Relaxed structures from a DFT study of P on Se's site at the I2 stacking fault on (0001) in CdSe (P63mc)

They can include metastable forms, forms that only their symmetry keeps from distorting, and reference structures, such as a clean host or a free molecule. Many lattices were held, and may come from another functional. Learned potentials proposed many of the starting structures, and made any amorphous part.

A periodic cell with the fault and a point defect at one site (96 Cd, 1 P and 95 Se atoms, charge -1), relaxed in r2SCAN:
192
Lattice="13.0401 -7.5287 0 0 15.0574 0 -2.1733 -1.2548 28.355" pbc="T T T"
Cd 6.521 -3.764 0.002
Cd 10.867 -3.763 -0.001
Cd 0.001 0 -0.002
Cd 8.694 0 0.002
Cd 6.522 3.765 -0.002
Cd 10.867 3.764 0.002
Cd 0.001 7.529 0.002
Cd 4.348 7.529 0.002
Cd 8.694 7.528 0.002
Cd 2.175 11.292 -0.001
Se 6.523 -3.765 2.665
Se 10.866 -3.764 2.661
Se 0 -0.001 2.659
Se 4.349 -0.001 2.658
Se 8.696 -0.001 2.665
Se 2.174 3.766 2.658
Se 6.522 3.765 2.661
Se 10.866 3.764 2.665
Se 0.001 7.531 2.665
Se 4.347 7.53 2.665
Se 8.693 7.527 2.665
Se 2.174 11.292 2.662
Cd 10.868 -6.273 3.554
Cd 4.348 -2.51 3.554
Cd 8.695 -2.51 3.562
Cd 2.175 1.255 3.551
Cd 6.521 1.255 3.554
Cd 10.868 1.255 3.561
Cd 0.001 5.019 3.554
Cd 4.348 5.018 3.554
Cd 8.693 5.018 3.562
Cd 2.174 8.784 3.562
Cd 6.521 8.783 3.561
Cd 0.001 12.548 3.554
Se 10.867 -6.272 6.211
Se 4.347 -2.511 6.211
Se 8.696 -2.511 6.22
Se 2.175 1.254 6.203
Se 6.521 1.256 6.21
Se 10.867 1.254 6.22
Se 0 5.019 6.21
Se 4.349 5.018 6.211
Se 8.693 5.018 6.22
Se 2.174 8.785 6.22
Se 6.521 8.783 6.219
Se 0.002 12.547 6.21
Cd 6.519 -3.763 7.114
Cd 10.871 -3.766 7.118
Cd 0.003 0.001 7.111
Cd 4.346 0.001 7.113
Cd 8.69 0.001 7.113
Cd 2.174 3.762 7.112
Cd 6.518 3.762 7.119
Cd 10.871 3.767 7.113
Cd 0.001 7.525 7.114
Cd 4.347 7.524 7.113
Cd 8.698 7.529 7.113
Cd 2.175 11.297 7.118
Se 6.517 -3.762 9.768
Se 10.877 -3.769 9.771
Se 0.018 0.01 9.752
Se 4.328 0.011 9.754
Se 8.688 0.002 9.768
Se 2.174 3.743 9.753
Se 6.513 3.759 9.772
Se 10.872 3.767 9.768
Se 0.001 7.524 9.768
Se 4.347 7.522 9.768
Se 8.699 7.53 9.768
Se 2.175 11.302 9.771
Cd 8.701 -2.514 10.644
Cd 10.867 1.254 10.644
Cd 8.688 5.016 10.645
Cd 2.174 8.791 10.643
Cd 6.52 8.783 10.645
Cd 10.89 -6.288 10.662
Cd 4.349 -2.482 10.662
Cd 6.497 1.24 10.665
Cd 0.025 5.007 10.664
Cd 4.324 5.005 10.663
Cd 0 12.573 10.663
Cd 2.17 1.255 10.819
Se 10.873 -6.253 13.315
Se 4.326 -2.516 13.315
Se 8.681 -2.503 13.303
P 2.175 1.251 13.303
Se 6.511 1.276 13.316
Se 10.867 1.253 13.302
Se -0.014 5 13.316
Se 4.361 5.003 13.316
Se 8.706 5.024 13.304
Se 2.173 8.769 13.302
Se 6.52 8.782 13.303
Se 0.021 12.543 13.315
Cd 2.175 -1.093 14.117
Cd 0.144 2.422 14.119
Cd 4.2 2.429 14.121
Cd 8.698 -5.017 14.167
Cd 10.868 -1.262 14.165
Cd 6.494 -1.24 14.153
Cd 8.688 2.508 14.165
Cd 2.172 6.244 14.152
Cd 6.52 6.267 14.166
Cd 10.892 6.289 14.153
Cd 0.004 10.042 14.166
Cd 4.343 10.039 14.166
Se 8.687 -5.013 16.838
Se 2.173 -1.27 16.825
Se 10.857 -1.253 16.837
Se 6.509 -1.249 16.831
Se -0.014 2.517 16.825
Se 4.36 2.517 16.826
Se 8.7 2.515 16.837
Se 2.173 6.261 16.83
Se 6.529 6.276 16.837
Se 10.877 6.28 16.83
Se 0.003 10.029 16.838
Se 4.343 10.029 16.837
Cd 6.51 -3.757 17.701
Cd 10.87 -3.767 17.705
Cd 0.023 0.013 17.693
Cd 4.323 0.013 17.693
Cd 8.681 0.003 17.701
Cd 2.173 3.737 17.693
Cd 6.517 3.762 17.705
Cd 10.875 3.772 17.7
Cd 0.002 7.517 17.7
Cd 4.343 7.517 17.7
Cd 8.705 7.532 17.701
Cd 2.173 11.299 17.706
Se 6.518 -3.763 20.377
Se 10.864 -3.763 20.382
Se 0.001 0 20.375
Se 4.346 0 20.374
Se 8.692 0.001 20.376
Se 2.173 3.763 20.374
Se 6.523 3.766 20.382
Se 10.869 3.765 20.376
Se 0 7.526 20.376
Se 4.347 7.526 20.376
Se 8.695 7.53 20.377
Se 2.173 11.29 20.382
Cd 2.174 -1.254 21.246
Cd 6.516 -1.252 21.249
Cd 10.865 -1.254 21.25
Cd 0.001 2.509 21.246
Cd 4.346 2.509 21.245
Cd 2.174 6.269 21.248
Cd 10.87 6.276 21.248
Cd 4.347 10.036 21.25
Cd 8.692 -5.018 21.25
Cd 8.696 2.51 21.25
Cd 6.522 6.275 21.25
Cd 0 10.036 21.25
Se 8.693 -5.019 23.922
Se 2.174 -1.256 23.92
Se 6.52 -1.254 23.921
Se 10.866 -1.253 23.922
Se 0 2.51 23.92
Se 4.347 2.51 23.919
Se 8.694 2.509 23.922
Se 2.174 6.274 23.921
Se 6.52 6.275 23.922
Se 10.867 6.274 23.921
Se 0 10.037 23.922
Se 4.348 10.037 23.922
Cd 6.52 -3.763 24.801
Cd 10.867 -3.764 24.799
Cd 0.001 0 24.797
Cd 4.346 0.001 24.799
Cd 8.693 0 24.802
Cd 2.174 3.764 24.799
Cd 6.52 3.764 24.799
Cd 10.867 3.765 24.801
Cd 0.001 7.528 24.801
Cd 4.346 7.528 24.803
Cd 8.694 7.529 24.801
Cd 2.174 11.293 24.799
Se 6.52 -3.763 27.468
Se 10.867 -3.763 27.467
Se 0.001 0 27.465
Se 4.349 0 27.467
Se 8.694 0 27.47
Se 2.175 3.765 27.467
Se 6.522 3.765 27.467
Se 10.868 3.764 27.469
Se 0.001 7.527 27.469
Se 4.348 7.529 27.47
Se 8.693 7.529 27.468
Se 2.175 11.292 27.467
Cd 2.175 -1.255 28.352
Cd 0.001 2.51 28.351

A periodic cell with the fault and a point defect at one site (96 Cd, 1 P and 95 Se atoms, charge -1), relaxed in r2SCAN:
192
Lattice="13.0401 -7.5287 0 0 15.0574 0 -2.1733 -1.2548 28.355" pbc="T T T"
Se 6.522 -3.764 2.659
Se 10.867 -3.764 2.658
Se -0.001 -0.001 2.66
Se 4.348 -0.001 2.656
Se 8.697 -0.001 2.659
Se 2.173 3.766 2.656
Se 6.523 3.766 2.654
Se 10.868 3.765 2.657
Se 0.002 7.53 2.659
Se 4.348 7.532 2.659
Se 8.694 7.53 2.658
Se 2.174 11.293 2.658
Cd 10.866 -6.273 3.548
Cd 4.348 -2.51 3.545
Cd 8.695 -2.51 3.55
Cd 2.174 1.255 3.54
Cd 6.522 1.256 3.539
Cd 10.869 1.256 3.548
Cd 0 5.021 3.545
Cd 4.349 5.02 3.539
Cd 8.696 5.021 3.545
Cd 2.174 8.785 3.55
Cd 6.522 8.785 3.548
Cd 0.001 12.547 3.548
Se 10.868 -6.269 6.211
Se 4.351 -2.51 6.208
Se 8.697 -2.509 6.212
Se 2.176 1.258 6.203
Se 6.524 1.258 6.202
Se 10.873 1.26 6.211
Se 0.001 5.025 6.207
Se 4.351 5.024 6.202
Se 8.7 5.024 6.208
Se 2.174 8.788 6.212
Se 6.526 8.788 6.211
Se 0.004 12.548 6.211
Cd 6.523 -3.761 7.111
Cd 10.872 -3.76 7.11
Cd 0.003 0.003 7.098
Cd 4.351 0.002 7.094
Cd 8.698 0.004 7.097
Cd 2.176 3.769 7.094
Cd 6.525 3.769 7.095
Cd 10.87 3.769 7.11
Cd 0.003 7.532 7.111
Cd 4.351 7.533 7.097
Cd 8.697 7.531 7.11
Cd 2.178 11.298 7.11
Se 4.351 0.005 9.75
Se 2.178 3.769 9.75
Se 6.524 -3.759 9.768
Se 10.874 -3.759 9.768
Se 0.003 0.004 9.755
Se 8.7 0.004 9.754
Se 6.524 3.769 9.75
Se 10.869 3.77 9.768
Se 0.005 7.532 9.769
Se 4.352 7.536 9.754
Se 8.698 7.532 9.768
Se 2.179 11.299 9.768
Cd 10.875 -6.271 10.657
Cd 4.352 -2.496 10.662
Cd 8.699 -2.501 10.657
Cd 2.179 1.26 10.653
Cd 6.524 1.26 10.651
Cd 10.869 1.259 10.658
Cd 0.013 5.02 10.662
Cd 4.351 5.024 10.651
Cd 8.69 5.02 10.663
Cd 2.182 8.787 10.656
Cd 6.523 8.787 10.658
Cd 0.005 12.556 10.657
Se 10.874 -6.271 13.31
Se 4.349 -2.495 13.313
Se 8.693 -2.503 13.31
Se 2.194 1.268 13.292
Se 6.504 1.268 13.291
Se 10.864 1.258 13.311
Se 0.013 5.015 13.314
Se 4.349 5.001 13.291
Se 8.683 5.015 13.314
Se 2.177 8.781 13.31
Se 6.52 8.782 13.311
Se 0.004 12.554 13.31
Cd 8.696 -5.017 14.186
Cd 10.879 -1.258 14.187
Cd 2.173 -1.223 14.206
Cd 6.524 -1.224 14.206
Cd 0.026 2.495 14.207
Cd 8.671 2.495 14.207
Cd 2.201 6.264 14.207
Cd 6.495 6.264 14.208
Cd 10.858 6.27 14.187
Cd 0.002 10.041 14.185
Cd 4.348 10.053 14.187
Cd 4.351 2.514 14.36
Se 8.691 -5.021 16.845
Se 10.854 -1.25 16.846
P 4.345 2.507 16.843
Se 10.875 6.279 16.846
Se -0.002 10.037 16.845
Se 4.344 10.025 16.846
Se 2.193 -1.261 16.858
Se 6.496 -1.261 16.858
Se 0.004 2.53 16.859
Se 8.685 2.529 16.859
Se 2.156 6.256 16.859
Se 6.533 6.257 16.86
Cd 6.514 -3.763 17.712
Cd 10.868 -3.765 17.714
Cd 0.023 0.014 17.695
Cd 8.666 0.013 17.695
Cd 4.343 0.166 17.663
Cd 2.316 3.678 17.664
Cd 6.372 3.679 17.664
Cd 10.86 3.764 17.713
Cd -0.002 7.523 17.712
Cd 4.344 7.498 17.695
Cd 8.69 7.523 17.713
Cd 2.174 11.294 17.713
Se 6.517 -3.768 20.385
Se 10.863 -3.769 20.386
Se -0.002 -0.002 20.375
Se 4.343 -0.009 20.371
Se 8.688 -0.003 20.375
Se 2.165 3.764 20.371
Se 6.522 3.764 20.372
Se 10.864 3.76 20.385
Se -0.003 7.526 20.385
Se 4.343 7.524 20.375
Se 8.689 7.526 20.385
Se 2.169 11.29 20.386
Cd 10.858 -1.256 21.244
Cd 2.18 -1.248 21.244
Cd 6.506 -1.249 21.243
Cd 0.01 2.51 21.244
Cd 4.343 2.506 21.227
Cd 8.676 2.51 21.243
Cd 2.173 6.257 21.243
Cd 6.513 6.257 21.243
Cd 10.868 6.273 21.244
Cd 4.343 10.03 21.244
Cd 8.689 -5.023 21.251
Cd -0.004 10.034 21.251
Se 8.69 -5.024 23.925
Se 2.169 -1.26 23.922
Se 6.518 -1.259 23.921
Se 10.863 -1.258 23.92
Se -0.005 2.504 23.922
Se 4.343 2.506 23.914
Se 8.691 2.504 23.921
Se 2.17 6.271 23.921
Se 6.516 6.271 23.921
Se 10.865 6.271 23.92
Se -0.004 10.034 23.925
Se 4.344 10.034 23.92
Cd 6.516 -3.767 24.794
Cd 10.864 -3.768 24.793
Cd -0.002 -0.004 24.796
Cd 4.343 0 24.787
Cd 8.689 -0.005 24.794
Cd 2.172 3.759 24.788
Cd 6.513 3.758 24.787
Cd 10.861 3.761 24.793
Cd -0.002 7.523 24.794
Cd 4.343 7.524 24.794
Cd 8.69 7.522 24.793
Cd 2.171 11.289 24.793
Se 6.518 -3.767 27.466
Se 10.864 -3.766 27.465
Se -0.002 -0.003 27.467
Se 4.346 -0.003 27.462
Se 8.692 -0.002 27.466
Se 2.172 3.763 27.463
Se 6.52 3.762 27.461
Se 10.866 3.762 27.465
Se -0.002 7.526 27.466
Se 4.346 7.527 27.466
Se 8.692 7.526 27.465
Se 2.172 11.29 27.465
Cd 8.692 -5.021 28.345
Cd 2.174 -1.257 28.343
Cd 6.518 -1.257 28.346
Cd 10.865 -1.257 28.347
Cd -0.001 2.509 28.343
Cd 4.346 2.508 28.34
Cd 8.691 2.508 28.344
Cd 2.172 6.271 28.346
Cd 6.519 6.27 28.344
Cd 10.865 6.271 28.348
Cd -0.002 10.035 28.345
Cd 4.346 10.036 28.347

A periodic cell with the fault and a point defect at one site (96 Cd, 1 P and 95 Se atoms, charge -1), relaxed in r2SCAN:
192
Lattice="13.0401 -7.5287 0 0 15.0574 0 -2.1733 -1.2548 28.355" pbc="T T T"
Cd 6.523 -3.761 0.02
Cd 10.871 -3.761 0.007
Cd 4.351 0.001 0.005
Cd 8.697 0.003 0.019
Cd 2.177 3.768 0.006
Cd 6.525 3.767 0.02
Cd 10.87 3.767 0.007
Cd 0.004 7.529 0.02
Cd 4.351 7.531 0.019
Cd 8.697 7.53 0.007
Cd 2.179 11.295 0.006
Se 0.001 0.001 2.645
Se 6.519 -3.763 2.678
Se 10.869 -3.762 2.663
Se 4.35 -0.001 2.662
Se 8.694 0 2.677
Se 2.174 3.767 2.662
Se 6.524 3.767 2.678
Se 10.866 3.764 2.664
Se 0.001 7.526 2.678
Se 4.348 7.529 2.677
Se 8.693 7.528 2.664
Se 2.177 11.293 2.663
Cd 10.872 -6.275 3.558
Cd 4.342 -2.505 3.575
Cd 8.698 -2.512 3.57
Cd 2.171 1.254 3.557
Cd 6.517 1.254 3.57
Cd 10.869 1.26 3.57
Cd 0.001 5.013 3.575
Cd 4.345 5.017 3.57
Cd 8.7 5.023 3.576
Cd 2.173 8.789 3.57
Cd 6.525 8.783 3.57
Cd 0.001 12.553 3.558
Se 10.884 -6.287 6.198
Se 4.332 -2.505 6.228
Se 8.694 -2.515 6.225
Se 2.149 1.241 6.197
Se 6.511 1.251 6.225
Se 10.864 1.259 6.225
Se -0.004 5.005 6.229
Se 4.339 5.013 6.225
Se 8.701 5.023 6.229
Se 2.168 8.787 6.225
Se 6.522 8.779 6.225
Se -0.003 12.57 6.199
Cd 6.508 -3.762 7.103
Cd 10.862 -3.797 7.122
Cd 4.316 0.015 7.121
Cd 8.689 -0.002 7.105
Cd 2.171 3.731 7.121
Cd 6.524 3.767 7.104
Cd 10.891 3.777 7.122
Cd -0.004 7.517 7.103
Cd 4.343 7.526 7.105
Cd 8.717 7.543 7.122
Cd 2.142 11.305 7.122
Cd -0.004 -0.002 7.277
Se 6.501 -3.759 9.763
Se 10.843 -3.785 9.776
P -0.005 -0.003 9.762
Se 4.335 0.023 9.775
Se 8.689 -0.002 9.764
Se 2.188 3.742 9.775
Se 6.531 3.771 9.764
Se 10.888 3.755 9.776
Se -0.005 7.51 9.763
Se 4.342 7.526 9.764
Se 8.696 7.552 9.776
Se 2.143 11.283 9.776
Cd 11.007 -6.36 10.583
Cd 4.312 -2.495 10.604
Cd 8.687 -2.517 10.626
Cd 2.023 1.168 10.582
Cd 6.511 1.256 10.626
Cd 10.867 1.254 10.626
Cd -0.004 4.982 10.604
Cd 4.343 5.011 10.626
Cd 8.72 5.034 10.604
Cd 2.164 8.782 10.626
Cd 6.519 8.785 10.626
Cd -0.004 12.713 10.583
Se 10.85 -6.267 13.287
Se 4.331 -2.504 13.284
Se 8.68 -2.509 13.296
Se 10.866 1.242 13.297
Se 2.184 1.26 13.287
Se 6.524 1.261 13.296
Se -0.003 5.002 13.284
Se 4.354 5.02 13.297
Se 8.704 5.025 13.285
Se 2.167 8.771 13.297
Se 6.509 8.789 13.296
Se -0.003 12.529 13.287
Cd 8.692 -5.023 14.161
Cd 6.503 -1.253 14.154
Cd 10.868 -1.272 14.154
Cd 2.147 -1.244 14.151
Cd -0.003 2.481 14.151
Cd 4.341 2.506 14.16
Cd 8.701 2.519 14.154
Cd 2.166 6.257 14.154
Cd 6.532 6.275 14.154
Cd 10.888 6.286 14.151
Cd -0.004 10.038 14.161
Cd 4.333 10.047 14.154
Se 8.687 -5.016 16.836
Se 2.173 -1.256 16.831
Se 6.516 -1.252 16.828
Se 10.866 -1.259 16.828
Se -0.001 2.509 16.831
Se 4.352 2.512 16.835
Se 8.697 2.511 16.829
Se 2.174 6.269 16.828
Se 6.523 6.276 16.829
Se 10.867 6.274 16.831
Se -0.001 10.031 16.836
Se 4.343 10.039 16.828
Cd 6.514 -3.761 17.706
Cd 10.866 -3.769 17.705
Cd 0 0 17.705
Cd 4.342 0.002 17.704
Cd 8.693 -0.001 17.699
Cd 2.173 3.759 17.705
Cd 6.525 3.767 17.706
Cd 10.87 3.767 17.705
Cd 0 7.521 17.706
Cd 4.346 7.528 17.699
Cd 8.697 7.53 17.705
Cd 2.169 11.294 17.704
Se 6.521 -3.761 20.377
Se 10.87 -3.763 20.377
Se 0.004 0.002 20.378
Se 4.351 0.002 20.376
Se 8.696 0.001 20.372
Se 2.178 3.767 20.377
Se 6.526 3.767 20.377
Se 10.871 3.765 20.377
Se 0.004 7.527 20.377
Se 4.35 7.53 20.372
Se 8.696 7.532 20.377
Se 2.176 11.295 20.377
Cd 8.696 -5.015 21.254
Cd 2.178 -1.253 21.255
Cd 6.524 -1.251 21.257
Cd 10.869 -1.253 21.254
Cd 0.004 2.512 21.255
Cd 4.351 2.512 21.254
Cd 8.698 2.51 21.255
Cd 2.179 6.275 21.257
Cd 6.523 6.277 21.255
Cd 10.871 6.276 21.253
Cd 0.004 10.038 21.254
Cd 4.35 10.039 21.254
Se 8.696 -5.014 23.921
Se 2.181 -1.253 23.922
Se 6.525 -1.252 23.924
Se 10.871 -1.25 23.922
Se 0.006 2.515 23.922
Se 4.351 2.512 23.921
Se 8.697 2.509 23.922
Se 2.178 6.276 23.924
Se 6.521 6.276 23.922
Se 10.871 6.276 23.92
Se 0.006 10.038 23.921
Se 4.353 10.04 23.922
Cd 6.523 -3.761 24.814
Cd 10.871 -3.76 24.806
Cd 0.006 0.003 24.802
Cd 4.353 0.004 24.812
Cd 8.698 0 24.814
Cd 2.18 3.767 24.812
Cd 6.524 3.767 24.808
Cd 10.872 3.765 24.803
Cd 0.005 7.53 24.813
Cd 4.35 7.532 24.814
Cd 8.696 7.533 24.803
Cd 2.179 11.294 24.806
Se 6.521 -3.761 27.476
Se 10.871 -3.76 27.469
Se 0.007 0.004 27.464
Se 4.353 0.004 27.475
Se 8.698 -0.001 27.476
Se 2.181 3.768 27.475
Se 6.522 3.765 27.47
Se 10.871 3.763 27.464
Se 0.003 7.528 27.476
Se 4.349 7.533 27.476
Se 8.694 7.533 27.465
Se 2.179 11.294 27.469
Cd -2.169 -1.252 28.348

A periodic cell with the fault and a point defect at one site (96 Cd, 1 P and 95 Se atoms, charge -1), relaxed in r2SCAN:
192
Lattice="13.0401 -7.5287 0 0 15.0574 0 -2.1733 -1.2548 28.355" pbc="T T T"
Cd 6.513 -3.761 0.015
Cd 10.866 -3.797 0.031
Cd 4.321 0.014 0.031
Cd 8.694 -0.001 0.015
Cd 2.175 3.732 0.031
Cd 6.528 3.767 0.014
Cd 10.895 3.778 0.029
Cd 0.001 7.518 0.015
Cd 4.348 7.527 0.015
Cd 8.721 7.543 0.03
Cd 2.147 11.306 0.031
Cd 0.002 -0.001 0.186
Se 6.505 -3.759 2.676
Se 10.846 -3.783 2.685
P -0.001 -0.002 2.671
Se 4.338 0.023 2.685
Se 8.691 -0.001 2.675
Se 2.189 3.744 2.685
Se 6.531 3.77 2.674
Se 10.89 3.756 2.684
Se -0.002 7.512 2.676
Se 4.345 7.527 2.675
Se 8.699 7.553 2.684
Se 2.146 11.284 2.685
Cd 11.01 -6.358 3.494
Cd 4.315 -2.495 3.516
Cd 8.69 -2.515 3.542
Cd 2.026 1.169 3.495
Cd 6.513 1.256 3.54
Cd 10.868 1.255 3.541
Cd -0.002 4.984 3.518
Cd 4.345 5.012 3.54
Cd 8.721 5.035 3.516
Cd 2.167 8.784 3.541
Cd 6.522 8.784 3.54
Cd -0.004 12.714 3.494
Se 10.857 -6.271 6.201
Se 4.34 -2.51 6.198
Se 8.689 -2.51 6.214
Se 2.174 1.257 6.202
Se 6.516 1.253 6.213
Se 10.862 1.254 6.214
Se -0.005 5.015 6.2
Se 4.342 5.019 6.213
Se 8.691 5.019 6.197
Se 2.169 8.782 6.213
Se 6.515 8.782 6.212
Se -0.005 12.541 6.201
Cd 6.509 -3.762 7.072
Cd 10.865 -3.778 7.072
Cd -0.005 -0.001 7.055
Cd 4.33 0.001 7.071
Cd 8.689 -0.001 7.08
Cd 2.165 3.751 7.071
Cd 6.521 3.766 7.072
Cd 10.871 3.773 7.071
Cd -0.005 7.521 7.073
Cd 4.342 7.528 7.079
Cd 8.702 7.53 7.07
Cd 2.159 11.301 7.071
Se 6.515 -3.763 9.747
Se 10.863 -3.761 9.749
Se -0.004 0.001 9.742
Se 4.344 0 9.748
Se 2.168 3.768 9.749
Se 6.517 3.766 9.747
Se 10.861 3.766 9.748
Se -0.004 7.529 9.748
Se 8.688 7.528 9.748
Se 2.171 11.294 9.748
Se 8.689 0.002 9.753
Se 4.343 7.53 9.752
Cd 10.865 -6.274 10.611
Cd 4.342 -2.508 10.62
Cd 8.689 -2.509 10.618
Cd 2.166 1.254 10.611
Cd 6.513 1.257 10.618
Cd 10.864 1.258 10.617
Cd -0.005 5.02 10.62
Cd 4.342 5.018 10.617
Cd 8.689 5.021 10.619
Cd 2.168 8.786 10.617
Cd 6.518 8.785 10.617
Cd -0.004 12.553 10.611
Se 10.864 -6.27 13.284
Se 4.346 -2.506 13.29
Se 8.691 -2.505 13.288
Se 2.171 1.258 13.284
Se 6.518 1.259 13.288
Se 10.866 1.259 13.288
Se -0.002 5.024 13.29
Se 4.345 5.022 13.288
Se 8.691 5.022 13.289
Se 2.172 8.786 13.288
Se 6.519 8.787 13.287
Se -0.001 12.551 13.284
Cd 8.693 -5.015 14.165
Cd 2.171 -1.25 14.163
Cd 10.864 -1.25 14.166
Cd 6.518 -1.25 14.168
Cd -0.002 2.512 14.163
Cd 4.343 2.512 14.165
Cd 8.692 2.513 14.166
Cd 2.173 6.277 14.168
Cd 6.518 6.278 14.166
Cd 10.867 6.279 14.162
Cd 0 10.043 14.165
Cd 4.345 10.041 14.165
Se 8.695 -5.014 16.831
Se 2.178 -1.251 16.83
Se 6.522 -1.251 16.834
Se 10.869 -1.25 16.832
Se 0.003 2.515 16.83
Se 4.347 2.512 16.831
Se 8.695 2.511 16.832
Se 2.176 6.277 16.833
Se 6.519 6.278 16.832
Se 10.869 6.277 16.828
Se 0.004 10.04 16.831
Se 4.351 10.041 16.831
Cd 6.522 -3.76 17.723
Cd 10.87 -3.76 17.718
Cd 0.004 0.004 17.714
Cd 4.35 0.004 17.723
Cd 8.696 0.002 17.725
Cd 2.176 3.768 17.723
Cd 6.521 3.767 17.718
Cd 10.869 3.767 17.715
Cd 0.003 7.531 17.723
Cd 4.348 7.533 17.725
Cd 8.695 7.533 17.715
Cd 2.177 11.296 17.718
Se 6.522 -3.761 20.386
Se 10.871 -3.76 20.38
Se 0.007 0.003 20.375
Se 4.353 0.004 20.386
Se 8.698 -0.001 20.387
Se 2.18 3.768 20.385
Se 6.522 3.765 20.38
Se 10.871 3.762 20.376
Se 0.005 7.528 20.386
Se 4.349 7.533 20.387
Se 8.694 7.533 20.376
Se 2.179 11.294 20.38
Cd 8.698 -5.016 21.272
Cd 2.178 -1.254 21.271
Cd 6.525 -1.252 21.284
Cd 10.872 -1.254 21.284
Cd 0.004 2.512 21.271
Cd 4.352 2.512 21.284
Cd 8.696 2.512 21.272
Cd 2.178 6.276 21.284
Cd 6.524 6.274 21.272
Cd 10.87 6.276 21.259
Cd 0.006 10.039 21.272
Cd 4.351 10.041 21.284
Se 8.698 -5.017 23.929
Se 2.179 -1.256 23.928
Se 6.524 -1.254 23.942
Se 10.871 -1.257 23.942
Se 0.003 2.512 23.928
Se 4.353 2.512 23.942
Se 8.695 2.509 23.929
Se 2.177 6.275 23.942
Se 6.522 6.273 23.929
Se 10.871 6.274 23.912
Se 0.006 10.038 23.929
Se 4.348 10.041 23.942
Cd 6.527 -3.767 24.835
Cd 10.871 -3.771 24.839
Cd 0.001 -0.001 24.822
Cd 4.347 0 24.834
Cd 8.699 0.004 24.834
Cd 2.174 3.762 24.834
Cd 6.529 3.768 24.839
Cd 10.871 3.769 24.823
Cd 0.002 7.533 24.835
Cd 4.355 7.529 24.834
Cd 8.701 7.527 24.823
Cd 2.172 11.297 24.839
Se 6.525 -3.769 27.49
Se 10.867 -3.778 27.493
Se -0.019 -0.013 27.462
Se 4.342 -0.003 27.489
Se 8.696 0.004 27.489
Se 2.17 3.759 27.49
Se 6.531 3.768 27.493
Se 10.868 3.787 27.463
Se -0.001 7.532 27.491
Se 4.353 7.526 27.489
Se 8.715 7.515 27.463
Se 2.164 11.297 27.493
